amorphous SiO2 with 4.1 OH per nm², etch step (*O)Si(OH)3 + H2O(g) + H2O(g) → *OH + H2O(g) + Si(OH)4(g) (H2O breaking the last Si-O back bond, with a second H2O as the proton's relay; once the site has reacted with 2 H2O), at the Si that starts bonded to O at 1.62, O at 1.63, O at 1.63 and O at 1.63 Å, whose 1.63 Å bond breaks, 1.45 nm² cell / HSE06-D3(BJ)//r2SCAN+rVV10 (remark: r2SCAN+rVV10 missed its lab check on barriers; one patch of a glass that a learned potential made; one site of one small amorphous model; the saddle may be that of another motion; the surface is metastable, as it has a lower form) / E_act (adsorbed reactants → TS): 1.81 eV / ΔE‡ measured from the separated reactants: 0.42 eV / reverse barrier height measured from the adsorbed product state: 1.31 eV / largest forward energy span between any two states of the reaction profile, including desorption: 2.19 eV
otherwise H-covered Si(001)-2×1, with its top layer of Ge, reaction Ga(C2H5)2* → GaH(C2H5)* + C2H4(g) (β-hydride elimination; the group's β H atom goes to the Ga atom that bore the alkyl) at the two atoms of one dimer (Ge-Ga(C2H5)2 and Ge-H), 2.36 nm² cell / HSE06-D3(BJ)//r2SCAN+rVV10 with a CCSD(T) cluster correction (remark: not checked against measurements) / reaction barrier: 1.48 eV / Ea,rev (from adsorbed products): 0.63 eV / maximum rise in energy from any state to a later one on the full reaction and desorption profile: 1.48 eV
F/NH-terminated a-Si3N4 (4.3 F/nm², 4.3 NH/nm²), etch step (*N)2(*NH)SiF + HCl(g) → (*N)(*NH)SiClF + *NH (HCl breaking the Si-N back bond (to *N)), at the Si that starts bonded to F at 1.59, N at 1.69, N at 1.80 and N at 1.84 Å, whose 1.80 Å bond breaks, 1.16 nm² cell / HSE06-D3(BJ)//r2SCAN+rVV10 (remark: r2SCAN+rVV10 missed its lab check on barriers; its edge-sharing tetrahedra may be unusually reactive; one patch of a glass that a learned potential made; one site of one small amorphous model; the surface is metastable, as it has a lower form) / E_act (adsorbed reactants → TS): 1.16 eV / ΔE‡ measured from the separated reactants: 0.74 eV
clean adatom-covered Si(111)-(2×2) surface, reaction H2S(g) → SH* + H* (dissociative adsorption; SH goes to the Si adatom and H to the Si rest atom) at an adatom and the nearest rest atom (bare Si and bare Si), 1.54 nm² cell / HSE06-D3(BJ)//r2SCAN+rVV10 (remark: r2SCAN+rVV10 missed its lab check on barriers) / barrier height referenced to the adsorbed state: 0.01 eV / apparent barrier referenced to separated reactants: -0.47 eV / reverse barrier: 1.96 eV
(100) germanium with a 2×1 dimer reconstruction and every dimer atom singly H-terminated, etch step F2(g) → F (on a further Ge) + F (on the site's neighbour H), with the surface's Ge-H (the named bond) parted, which frees HF (the first reaction of F2 near the Ge-H end group's bond of (*Ge)2(*GeH)GeH), 1.28 nm² cell / r2SCAN+rVV10 (remark: this method missed its lab check on barriers; another bond may react more easily; no saddle was found) / activation energy relative to the start of the reaction path: 0.00 eV